{"formula": "As1 Ge2 Mg4 Ni6 O16", "sg": "Cm", "xc": "r2SCAN", "shear modulus of elasticity [GPa]": 59, "E [GPa]": 160}
{"formula": "Ta8MoGa2Sn", "sg": "C2/c", "case": "(110) surface", "xc": "r2SCAN", "surface energy σ [J m-2]": 2.07}
{"formula": "Mg2AlTaO6", "sg": "R3", "case": "temperature: 300", "xc": "Boltzmann equation in PET-MAD, on a structure that the potential relaxed and DFT didn't", "average κ_L at room temperature (MLIP, BTE) [W/mK]": 7.21, "κ_ph at room temperature along the most thermally conductive direction, from the BTE using a machine learning potential (MLP) [W/mK]": 8.08, "LTC in the most thermally resistive direction at room temperature from the phonon Boltzmann equation with MLIP force constants [W/mK]": 5.46, "MLIP-based Boltzmann-transport lattice thermal conductivity anisotropy (highest/lowest direction) at room temperature": 1.48, "mean phonon thermal conductivity κ_ph at room temperature for isotopically pure material (Boltzmann transport, machine-learned force field) [W/mK]": 7.23, "MLIP-BTE average phonon linewidth normalized by frequency at room temperature [%]": 1.87}
{"formula": "Al5 O18 Rh1 Te3", "sg": "Cmm2", "case": "(110) face", "xc": "r2SCAN", "remark": "may be polar", "surface energy σ [J m-2]": 1.69}
{"formula": "Al2 Li1 N4 Nb1", "sg": "Pmn2₁", "case": "(120) face", "xc": "r2SCAN", "surface energy σ [J m-2]": 1.88}
{"formula": "B9 Os1 Re3 Ru2", "sg": "P3m1", "xc": "r2SCAN", "shear modulus of elasticity [GPa]": 246, "E [GPa]": 596}
{"formula": "F9 O6 Y7", "sg": "Pc", "case": "temperature: 300", "xc": "Boltzmann equation in the hybrid HSE06", "average lattice thermal conductivity at room temperature from the Boltzmann transport equation (HSE06) [W/mK]": 2.06, "phonon thermal conductivity κ_ph in the direction where it is lowest, from the Boltzmann equation with HSE06 at room temperature [W/mK]": 1.84, "ratio of largest to smallest principal lattice thermal conductivity at room temperature from the phonon Boltzmann equation at the HSE06 level": 1.34, "mean fractional phonon linewidth ⟨Γ/ω⟩ at room temperature from HSE06 [%]": 3.4, "proportion of κ_lat carried by interband phonon tunnelling at room temperature in HSE06 [%]": 38}
{"formula": "Lu3 Na1 O12 Rb4 Ta2", "sg": "P2₁2₁2", "xc": "r2SCANh", "optical dielectric constant": 3.15, "min ω_opt(Γ) [cm⁻¹]": 15, "maximum phonon frequency ω_max at Γ (with NAC) [cm⁻¹]": 728}